TiSc4N4P in Cm, -1.5% biaxial strain parallel to (100)
functional: GGA-PBEsol
longest Sc–neighbour distance in the first coordination sphere: 2.500 angstrom
out-of-plane strain normal to (100): 0.676 %

ScMgGe2 in Amm2, +0.8% biaxial strain parallel to (001)
functional: GGA-PBEsol
longest Sc–neighbour distance in the first coordination sphere: 3.000 angstrom
out-of-plane strain normal to (001): -0.360 %

In2Sc2YN5 in Imm2, -1% biaxial strain parallel to (001)
functional: r²SCAN
longest Sc–neighbour distance in the first coordination sphere: 2.318 angstrom
out-of-plane strain normal to (001): 0.573 %

Ti2Sc2O7 in C2/m, ε_[100] = -0.75%, uniaxial
functional: GGA-PBEsol
longest Sc–neighbour distance in the first coordination sphere: 2.161 angstrom
mean strain normal to the load axis: 0.324 %

perovskite gadolinium scandate, ε_[100] = -1.5%, uniaxial
functional: GGA-PBE
longest Sc–neighbour distance in the first coordination sphere: 2.150 angstrom
mean strain normal to the load axis: 0.494 %

In2Sc5N7 in C2/m, -0.8% biaxial strain parallel to (010)
functional: GGA-PBEsol
longest Sc–neighbour distance in the first coordination sphere: 2.263 angstrom
out-of-plane strain normal to (010): 0.429 %

La3Sc in Imm2, -1.2% uniaxial strain along [010]
functional: r²SCAN
longest Sc–neighbour distance in the first coordination sphere: 3.764 angstrom
mean strain normal to the load axis: 0.350 %

thortveitite (scandium disilicate), -3% biaxial strain parallel to (001)
functional: GGA-PBEsol
longest Sc–neighbour distance in the first coordination sphere: 2.132 angstrom
out-of-plane strain normal to (001): 3.103 %

AlSc5N6 in C2/m, ε_[100] = -1%, uniaxial
functional: GGA-PBE
longest Sc–neighbour distance in the first coordination sphere: 2.310 angstrom
mean strain normal to the load axis: 0.219 %

orthorhombic lanthanum scandate, +2% biaxial strain parallel to (001)
functional: GGA-PBEsol
longest Sc–neighbour distance in the first coordination sphere: 2.137 angstrom
out-of-plane strain normal to (001): -1.697 %

LaYSc2O6 in Cm, -1% biaxial strain in the (001) plane
functional: DFT-LDA
longest Sc–neighbour distance in the first coordination sphere: 2.235 angstrom
out-of-plane strain normal to (001): 1.249 %

AuSc2NaO4 in C2/m, ε_[100] = -0.8%, uniaxial
functional: GGA-PBE
longest Sc–neighbour distance in the first coordination sphere: 2.202 angstrom
mean strain normal to the load axis: 0.272 %

AlInScN3 in Imm2, ε_[100] = -1%, uniaxial
functional: GGA-PBE
longest Sc–neighbour distance in the first coordination sphere: 2.315 angstrom
mean strain normal to the load axis: 0.226 %

ScNbN2O in Cmmm, +2% uniaxial strain along [010]
functional: GGA-PBE
longest Sc–neighbour distance in the first coordination sphere: 1.884 angstrom
mean strain normal to the load axis: -0.720 %

Ga3InSc2N6 in Pm, -0.75% biaxial strain parallel to (010)
functional: GGA-PBEsol
longest Sc–neighbour distance in the first coordination sphere: 2.263 angstrom
out-of-plane strain normal to (010): 0.447 %

InScYN3 in C2/m, pressurized to 16 GPa
functional: r²SCAN
longest Sc–neighbour distance in the first coordination sphere: 2.310 angstrom
change in cell volume: -7.181 %

ScIn2AlO6 in Cm, +2% biaxial strain in the (010) plane
functional: DFT-LDA
longest Sc–neighbour distance in the first coordination sphere: 2.197 angstrom
out-of-plane strain normal to (010): -1.300 %

Zr3ScSi4 in Imm2, +2% biaxial strain parallel to (001)
functional: GGA-PBE
longest Sc–neighbour distance in the first coordination sphere: 2.946 angstrom
out-of-plane strain normal to (001): -0.857 %

AlScYN3 in Imm2, -3% biaxial strain parallel to (010)
functional: GGA-PBEsol
longest Sc–neighbour distance in the first coordination sphere: 2.377 angstrom
out-of-plane strain normal to (010): 2.239 %

FeBiSc2O6 in Cm, +1% biaxial strain parallel to (001)
functional: GGA-PBEsol
longest Sc–neighbour distance in the first coordination sphere: 2.098 angstrom
out-of-plane strain normal to (001): -0.627 %

AlSc6YN8 in C2/m, ε_[001] = +0.8%, uniaxial
functional: GGA-PBE
longest Sc–neighbour distance in the first coordination sphere: 2.334 angstrom
mean strain normal to the load axis: -0.205 %

AlSc3N4 in Cmmm, ε_[001] = +1%, uniaxial
functional: DFT-LDA
longest Sc–neighbour distance in the first coordination sphere: 2.234 angstrom
mean strain normal to the load axis: -0.207 %

NbPb2ScO6 in Pmm2, -3% biaxial strain parallel to (010)
functional: GGA-PBE
longest Sc–neighbour distance in the first coordination sphere: 2.194 angstrom
out-of-plane strain normal to (010): 2.199 %

GaScYN3 in Imm2, pressurized to 15 GPa
functional: GGA-PBEsol
longest Sc–neighbour distance in the first coordination sphere: 2.278 angstrom
change in cell volume: -6.630 %

InScN2 in C2/m, +0.8% biaxial strain parallel to (001)
functional: GGA-PBEsol
longest Sc–neighbour distance in the first coordination sphere: 2.302 angstrom
out-of-plane strain normal to (001): -0.499 %

InScBaSi2 in Cmmm, -2.4% biaxial strain parallel to (001)
functional: GGA-PBE
longest Sc–neighbour distance in the first coordination sphere: 2.898 angstrom
out-of-plane strain normal to (001): 3.186 %

Sc3GaN4 in Pmm2, pressurized to 2 GPa
functional: GGA-PBE
longest Sc–neighbour distance in the first coordination sphere: 2.251 angstrom
change in cell volume: -1.218 %

ScYSi2O7 in C2, +0.75% biaxial strain parallel to (001)
functional: GGA-PBE
longest Sc–neighbour distance in the first coordination sphere: 2.161 angstrom
out-of-plane strain normal to (001): -0.777 %

YScNi2Ga10 in Pmmm
functional: DFT-LDA
longest Sc–neighbour distance in the first coordination sphere: 2.863 angstrom

Sc2La3N5 in C2/m, +1% biaxial strain parallel to (001)
functional: GGA-PBEsol
longest Sc–neighbour distance in the first coordination sphere: 2.629 angstrom
out-of-plane strain normal to (001): -0.662 %

ScGa3O6 in Cm, +2.4% biaxial strain in the (001) plane
functional: GGA-PBEsol
longest Sc–neighbour distance in the first coordination sphere: 2.420 angstrom
out-of-plane strain normal to (001): -1.912 %

ScSbSeTe2 in P21/m, -1.5% biaxial strain in the (001) plane
functional: r2SCAN+D3(BJ)
longest Sc–neighbour distance in the first coordination sphere: 3.036 angstrom
out-of-plane strain normal to (001): 1.462 %